Computed values

We ran r2SCAN+rVV10 on HoS(100) [Fm-3m]/ZnSnAs2(100) [I-42d] (remark: this method failed a lab check: work of separation) and found that its work of separation is 1.23 J/m².
When Sb2Te(0001) [P-3m1]/AlGaN2(100) [Pmc21] [wurtzite (11-20)] is calculated with r2SCAN+rVV10, the shortest distance across is 2.37 Å and the interface dipole is -0.18 eV.
When a film of ZrSi2 on GaP(001) is calculated with r2SCAN with HSE06 band edges (remark: this method failed a lab check: a barrier's change between two contacts on one III–V crystal; this method failed a lab check: a barrier's change between two nitrides or other such compounds on Si or Ge), the electron barrier is 1.13 eV and the hole barrier is 1.10 eV.
When a film of NbO on 4H-SiC(0001) is calculated with r2SCAN, the interface energy is -0.28 J/m².